When a Pbcn HfO2 (111) slab in vacuum (3 cation layers) (bare slab, Miller indices for a 4.9 × 5.7 × 5.2 Å cell) is calculated with r2SCAN on r2SCAN+rVV10 geometries (remark: not checked against measurements), the total energy of the corresponding bulk phase relative to the bulk m-phase (P21/c) is 92.7 meV per cation.
We ran PBEsol on r2SCAN+rVV10 geometries on a Pbcn ZrO2 (001) slab in vacuum (4 cation layers) (bare slab, Miller indices for a 5.0 × 5.6 × 5.2 Å cell) (remark: not checked against measurements) and found that its total energy of the corresponding bulk phase relative to the bulk m-phase (P21/c) is 159.5 meV per cation.
When a vacuum-separated Hf0.5Zr0.5O2 (011) slab containing 8 cation planes and constructed from the non-centrosymmetric orthorhombic structure (space group Pca2_1) (polar c axis, alternating Hf and Zr planes, 1×2 supercell, 3 OH⁻ adsorbed on the positive surface and 3 H⁺ on the negative surface per 75 Å² cell) is calculated with LDA on r2SCAN+rVV10 geometries (remark: not checked against measurements), the total energy of the corresponding bulk phase relative to the bulk m-phase (P21/c) is 43.3 meV per cation.